r²SCAN+U+rVV10 gives K3Fe8F24 in C2 a formation energy of -2.6 eV/atom.
r²SCAN+rVV10 gives NdTcB2O8 in P-1 (no spin) a formation energy of -2.5 eV/atom.
DFT (r2SCAN) predicts that rubidium tetracyanoborate in I41/a has a formation energy of 0.0 eV/atom.
DFT (r2SCAN) predicts that the zirconium titanium hydride ZrTi3H4 in Fm-3m has a formation energy of -0.4 eV/atom.
DFT (r2SCAN) predicts that calcium chromite in P21/m has a formation energy of -2.7 eV/atom. Measurements on CaCr2O4 (phase not stated) find a formation enthalpy of -1830 kJ/mol, or -2.709 eV/atom (298 K).
DFT (PBE) gives iron(IV) fluoride in Im-3 a formation energy of -1.9 eV/atom.
r²SCAN+U gives RbFe(SeO3)2 in P63mc a formation energy of -1.4 eV/atom.
DFT (PBE) gives Zn2NCl in Pna21 a formation energy of -0.5 eV/atom.
DFT (PBE) gives the calcium antimonide Ca3Sb in P63/mmc a formation energy of -0.5 eV/atom.
hybrid DFT (HSE06) gives PbSb2O6 in P-31m a formation energy of -1.4 eV/atom.
r²SCAN+rVV10 gives the neodymium molybdenum oxide Nd2MoO6 in I41/acd a formation energy of -3.2 eV/atom.
r²SCAN+rVV10 predicts that the mercury rhenium chloride HgReCl6 in P-31c has a formation energy of -0.9 eV/atom.
DFT (r2SCAN) predicts that the cesium palladium fluoride CsPd2F6 in Imma has a formation energy of -1.9 eV/atom.
DFT (r2SCAN) gives the calcium lead tungsten oxide CaPb2WO6 in Pc a formation energy of -2.2 eV/atom.
DFT (r2SCAN) gives the calcium platinum boride Ca3Pt11B4 in P6/mmm (no spin) a formation energy of -0.7 eV/atom.
r²SCAN+rVV10 gives the cesium ruthenium iodide Cs2RuI6 in I4/mmm a formation energy of -0.9 eV/atom.